Computed values

1. CoRh3Pt2Al8 (Cm): hybrid DFT (HSE06) formation energy per atom -1.0 eV/atom
2. VHfTaC3 (I4mm), (100) surface, 9.4 Å film: DFT (r2SCAN) E_vac − EF 3.8 eV
3. CsBC2F8 (010) (P2_1/m, No. 11), film thickness 3.8 Å: AM05 (remark: doubtful: it includes the strain energy of another functional's geometry) surface energy σ 0.1 J/m2
4. Rb2CuVS4 (Fddd, No. 70), tin atom occupying a vanadium lattice site, 1 out of 4: r²SCAN+rVV10 theoretical largest energy gap near the Fermi level 1.367 eV, theoretical E_gap (HOMO-LUMO) 0.000 eV
5. Zr4NiGa (101) (P4/mcc, No. 124), film thickness 8.2 Å: DFT (r2SCAN) E_vac − EF 3.6 eV
6. ZrAu2Al (Fm-3m, No. 225): r²SCAN+rVV10 density of states N(E) averaged over approximately EF ± 0.4 eV 0.312 states/eV per atom
7. In4Ga3N7 (Cm, No. 8), carbon atom occupying a nitrogen lattice site (site 6 of 7), 1 out of 21: hybrid DFT (HSE06) energy of substitution 3.4 eV
8. Mg5Ga2 (C2/c), Zn substituting for Ga, 1 in 8: DFT (r2SCAN) energy of substitution 0.4 eV